crystal, system, method, remark, result
amorphous InGaZnO₄, "Ga atom (bonded to 4 O; 3.60 Å from the defect) at an O vacancy (charge +2; the missing O was bonded to 1 Ga and 2 Zn; nearest metals Zn at 2.3 Å, Zn at 3.0 Å, Ga at 3.4 Å, Zn at 3.5 Å and Ga at 3.6 Å)", r²SCAN, such values missed their lab check; a learned potential made the glass; includes a lasting rearrangement of the glass, nuclear quadrupole coupling constant C_Q of ⁷¹Ga 13.2 MHz; ηQ 0.07
PMe3 adsorbed on bare Cu(111), "adsorbed as the whole molecule, 1.14 per square nanometre", r²SCAN+rVV10, -, net Bader charge of the adsorbate 0.21 e; change in work function on adsorption (ΔΦ) -1.40 eV
CH₃NCH₂* → CH₃NCH* + H* on the Al-terminated Al₃Ti(110) surface, -, harmonic transition-state theory on optB88-vdW//rev-vdW-DF2, the same calculation in rev-vdW-DF2 missed its lab check on barriers, "200 °C forward rate constant, log10(k/s⁻¹) 8.5; 300 °C forward rate constant, log10(k/s⁻¹) 9.3; 400 °C forward rate constant, log10(k/s⁻¹) 9.9; log₁₀(k_−1/s⁻¹), reverse step, per site with θ = 1 for each reacting adsorbate, T = 300 °C 9.8; reactive sticking coefficient at 300 °C (log10) 0.0"
gaseous InF3(thf)⁺, "doublet, rearranged, cation of: trifluoro(tetrahydrofuran)indium", ωB97X-D3(BJ), -, Hirshfeld charge q(In) 0.95 e; lowest F Hirshfeld atomic charge -0.30 e; Hirshfeld charge of the most positive fluorine atom -0.07 e; Hirshfeld spin population ρ_spin(In) 0.01; spin population (Hirshfeld) of each fluorine atom 0.00